a-InGaZnO4, In atom (bonded to 5 O and 1 H; to 5 O without the defect; 1.97 Å from the defect) at interstitial H (charge -1; as H on metal; nearest metals In at 1.9 Å, In at 2.0 Å, Zn at 3.3 Å, Zn at 3.3 Å and Ga at 3.3 Å) by DFT (r2SCAN) (remark: not checked against measurements; a learned potential made the glass; usually not the lowest form at this charge; without the cell's charged background, about 0.2 eV higher per unit of positive charge; with the core hole its sign may differ) → initial-state contribution to the In 1s binding energy shift from the average over In atoms in the defect-free film -0.05 eV, change in the atom's initial-state In 1s binding energy on introducing the defect 0.13 eV